Q: What does HSE06 ΔSCF on r2SCAN+rVV10 geometries give for a Hf atom (in Cl2HHfO; bonded to O and 2 Cl, and to 3 O of the surface) of the adsorbed product of the step O-HfCl3* + H2O → O-HfCl2(OH)* + HCl (earlier: HfCl4 binds at O-H and loses Cl as HCl) on (001)-oriented monoclinic HfO₂ after surface hydroxylation (7.6 × 10¹⁴ OH/cm² in bridging sites) (surface concentration Γ = 0.95 nm⁻²) (remark: its lab check passed, but had no case like this; its calibration, in a metal, may not carry over; the product may have lower forms; less sure for a transition metal in a compound)?
A: The Hf 4f7/2 BE (vs. E_vac of the adsorbate-free surface, one-point calibration to experiment) is 21.91 eV.